Formula, Symmetry, System, Theory, Remark, Result
InI, Cmcm, -, r²SCAN+rVV10, -, nearest neighbours (In–I) 3.21 Å
Zn₃CoAl₈O₁₆, P4̄m2, 600 K, r²SCAN+U, -, median free path (heat carriers) 39 nm; median speed (heat carriers) 4.6 km/s; median lifetime (heat carriers) 7.8 ps
ZrPdSi, Pnma, -, DFT (r2SCAN), -, vibrational free energy (50 K) 39 meV/atom; vibrational free energy (100 K) 37 meV/atom; vibrational free energy (200 K) 23 meV/atom; vibrational free energy (298 K) -2 meV/atom; vibrational free energy (600 K) -118 meV/atom; vibrational free energy (1000 K) -331 meV/atom
CaTi₂SnO₆, Amm2, -, DFT (r2SCAN), -, static dielectric constant 18.9
Ag₃VSe₃S, R3m, holes, r²SCAN+SOC, "The undoped crystal's own electrons and holes change the coefficient by 10 μV/K or more up to 10¹⁸ per cm³ at 600 K and up to 10¹⁹ at 900 K, and the second set's often at heavier doping and lower temperature too. Those values hang on the gap, and on giving electrons and holes the same relaxation time. r2SCAN usually makes a gap too narrow. HSE06 gives these bands a gap of 1.53 eV", "highest power factor over relaxation time (with a coefficient of at least 100 microvolt per K, 300 K) 16 ×10¹⁰ W/(m K² s)"
BaAl₂TeO₆, C2/c, 300 K, DFT (r2SCAN), -, lattice thermal conductivity within one 100 nm grain (a) 2.8 W/(m K); lattice thermal conductivity within one 100 nm grain (b) 2.1 W/(m K); lattice thermal conductivity within one 100 nm grain (c) 3.3 W/(m K)
γ-Mg₂GeO₄, -, 600 K, DFT (r2SCAN), -, cubic forces at classical thermal displacements percent of harmonic 21; four phonon percent of heat carrying phonons scattering 6; tunnelling percent of conductivity 6
CaCuAs, P6₃/mmc, -, DFT (r2SCAN), -, vibrational free energy (50 K) 28 meV/atom; vibrational free energy (100 K) 25 meV/atom; vibrational free energy (200 K) 5 meV/atom; vibrational free energy (298 K) -26 meV/atom; vibrational free energy (600 K) -163 meV/atom; vibrational free energy (1000 K) -405 meV/atom